Within MS0, NaLuPoTe (space group No. 160) ((1,1) superlattice) is found to have an E_f of -1.15 eV/atom.
ScCu₅ (space group No. 216) was studied in PBEsol, where its E_f equals -0.17 eV/atom.
Within r²SCAN, molybdenum dinitride (space group No. 181) (remark: doubtful: two programs disagree under PBEsol) is found to have an E_f of -0.11 eV/atom.
Pb₃GeSi₁₀ (space group No. 160) was studied in MACE-MPA-0 (machine-learned potential), where its E_f equals 0.24 eV/atom.
Within HSE06, Mg₂CoZn₂Ag (space group No. 12) is found to have an E_f of 0.06 eV/atom.
Zn3As2O8 (space group P-1) was studied in r²SCAN, where its E_f equals -1.52 eV/atom.
NaLiH₂S₂ (space group No. 5) was studied in PBEsol, where its E_f equals -0.75 eV/atom.
Cu2Co2PtNi (space group P4/mmm) was studied in HSE06 (remark: doubtful), where its E_f equals -0.12 eV/atom.
RbLiHgSe2 (space group I-4m2) was studied in PBEsol, where its E_f equals -0.89 eV/atom.
Within r²SCAN, Al₄PBiSb₂ (space group No. 160) is found to have an E_f of -0.24 eV/atom.
CaLaCuGa (space group No. 216) was studied in rSCAN (remark: doubtful: it includes the strain energy of another functional's geometry), where its E_f equals -0.35 eV/atom.
ZrSi2C3 (space group Imm2) was studied in SevenNet-0 (machine-learned potential), where its E_f equals -0.21 eV/atom.